According to r²SCAN+rVV10, a neutral Bi vacancy in tetradymite-type Bi2Te2Se (R-3m) (Bi-rich) (remark: ends as Te on Bi's site beside a vacancy of Te) has an E_form of 2.37 eV.
According to DFT-r2SCAN, a neutral Sc vacancy in Sc2GeN (R-3m) (Sc-rich) has an E_form of 3.28 eV.
According to r²SCAN+rVV10, the neutral V_{Sn} defect in tetragonal EuSnP (P4/nmm) (under tin-rich conditions) has an E_form of 1.47 eV.
According to r²SCAN+U, the neutral V_{O} defect in triclinic MgFe₂(PO₄)₂ (P1) (1a site (0.81, 0.37, 0.38), O-rich conditions) has an E_form of 4.68 eV.